DFT results

rock-salt tantalum carbide [Fm-3m], +2.25% biaxial strain in the (110) plane, other dimensions held by PBEsol => near-Fermi-level density of states (DOS, window half-width ≈ 0.2 eV) 0.326 states/eV per atom, mean carrier speed at the Fermi energy 9.226 10⁵ m/s, avg. in-plane stress (+ = tension) 16.48 GPa
Cd$_{2}$Pb$_{3}$Se$_{2}$Te$_{3}$ [Cm] by r²SCAN => E$_{f}$ -0.47 eV per atom
Fe$_{6}$SnGe$_{2}$Si$_{3}$ [P3m1] by r²SCAN => computed band-gap energy 0.00 eV
Pt$_{2}$IrNiSi$_{4}$ [Pm] by r²SCAN => near-Fermi-level density of states (DOS, window half-width ≈ 0.2 eV) 0.233 states/eV per atom
Cd$_{5}$ZnS$_{5}$Se [P2], +1.5% uniaxial strain along [001] by Stillinger-Weber (force field) => E(ε) − E(0) 1.460 meV per atom, axial stress under uniaxial loading (tensile positive) 1.283 GPa
KFeCr$_{2}$O$_{8}$ [C2/m], +1% biaxial strain in the (001) plane by PBE => net magnetic moment μ 0.42 Bohr magnetons per atom
YScAlN3 [P3m1], -1.6% biaxial strain in the (10-10) plane by PBEsol => computed band-gap energy 0.17 eV
In2Ga3As3P2 [R3m] by LDA => E$_{f}$ -0.27 eV per atom